Computed values

Calculations on Sr2CaPbO4 (Fmm2) with r²SCAN yield a calculated density of 6.06 g cm⁻³, an E_hull (compound itself excluded from the hull) of 43 meV/atom and an atomisation energy per atom of 5.04 eV per atom.
Calculations on Cr3Mn2ZnSi9 (I4mm) with r²SCAN yield a calculated density of 5.59 g cm⁻³, an atomisation energy per atom of 4.23 eV per atom and a density of states at the Fermi level of 0.069 per eV per atom.
Calculations on LaAgBi2 (P4/nmm) with r²SCAN yield a calculated density of 9.65 g cm⁻³ and a density of states at the Fermi level of 0.366 per eV per atom.
Calculations on BaAc3 (I4/mmm) with r²SCAN yield a calculated density of 7.01 g cm⁻³, an atomisation energy per atom of 3.07 eV per atom and a density of states at the Fermi level of 2.089 per eV per atom.
With r²SCAN, we obtain for ternary skutterudite Ge3Ir2S3 (R-3) a calculated density of 8.01 g cm⁻³, an E_hull (compound itself excluded from the hull) of -104 meV/atom and an atomisation energy per atom of 4.93 eV per atom. Experimentally, IrGe1.5S1.5 (alloy, skutterudite-type, ordered anions, R-3) has a density of 8.12 g/cm³ (298 K, X-ray density).
Calculations on AuTiTe5 (Cmcm) with r²SCAN+rVV10 yield a calculated density of 6.87 g cm⁻³, an E_hull (compound itself excluded from the hull) of 27 meV/atom, an atomisation energy per atom of 3.40 eV per atom and a density of states at the Fermi level of 0.18 per eV per atom.
With r²SCAN, we obtain for TiNb2 (P-3m1) a calculated density of 7.31 g cm⁻³, an atomisation energy per atom of 5.84 eV per atom and a density of states at the Fermi level of 1.38 per eV per atom.
With r²SCAN, we obtain for SrNiAsH2 (P-6m2) a calculated density of 5.39 g cm⁻³, an E_hull (compound itself excluded from the hull) of 22 meV/atom, an atomisation energy per atom of 3.38 eV per atom and a density of states at the Fermi level of 0.29 per eV per atom.
Calculations on YPt3H (Pm-3m) with r²SCAN yield a calculated density of 15.66 g cm⁻³, an E_hull (compound itself excluded from the hull) of 81 meV/atom, an atomisation energy per atom of 5.47 eV per atom and a density of states at the Fermi level of 0.122 per eV per atom.
With r²SCAN+D4, we obtain for BiThO3(IO3) (Pca2_1) a calculated density of 8.35 g cm⁻³ and an E_hull (compound itself excluded from the hull) of 11 meV/atom.
Calculations on antimony selenide iodide (P3m1) with r²SCAN+D4 yield a calculated density of 5.46 g cm⁻³. In experiments on SbSeI (Pnma), the density is 5.88 g/cm³ (298 K, X-ray).
Calculations on Ba2SrCrN3 (P21/m) with r²SCAN+rVV10 yield a calculated density of 4.97 g cm⁻³, an E_hull (compound itself excluded from the hull) of 12 meV/atom, an atomisation energy per atom of 4.50 eV per atom and a density of states at the Fermi level of 0.13 per eV per atom.